DFT results

With r2SCAN meta-GGA, we obtain for Ba10(O2)(PO4)6 (P-1) a density of 4.76 g/cm³ and a cohesive energy of 5.79 eV/atom.
With r2SCAN+D4, we obtain for Ga2GeSe4 (P-3m1) a volume of 24.8 Å³/atom.
Calculations on Y3SiN4F (I4/mcm) with r2SCAN meta-GGA yield a density of 5.64 g/cm³, an energy above competing phases of 78 meV/atom and a cohesive energy of 6.22 eV/atom.
Calculations on beta-manganous sulfide (F-43m) with r2SCAN meta-GGA yield a mean surface energy of the equilibrium shape of 0.65 J/m², a share of the equilibrium shape on its main form of face of 100 %, a flatness of the equilibrium shape of 1, an elongation of the equilibrium shape of 1, a sphericity of the equilibrium shape of 0.90 and a formation energy of a 5 nm particle of -1.007 eV per atom.